Simulation summary

HSE06 on r2SCAN geometries predicts that an O atom (bonded to 2 In and 2 Ga; 3.36 Å from the defect) at an O vacancy (charge 0; the missing O was bonded to 3 In and 1 Zn; nearest metals Zn at 1.6 Å, In at 2.0 Å, In at 2.3 Å, In at 2.5 Å and Zn at 3.0 Å) in glassy InGaZnO4 (remark: such values missed their lab check; a learned potential made the glass) has a C_Q(¹⁷O) of 2.81 MHz.